DFT results

Formula; Space group; Case; Method; d_min(Co–As), q = 0 [angstrom]; Cobalt displacement from the lattice site in the 0 charge state [angstrom]; d_min(Co–As), q = -1 [angstrom]; Cobalt displacement from the lattice site in the -1 charge state [angstrom]
Al8SbAs7; F-43m; cobalt replacing aluminum, ordered alloy, 16e site, first shell of 3 As and 1 Sb atoms, mean neighbour distance 2.49 Å; r²SCAN; 2.36; 0.06; 2.39; 0.03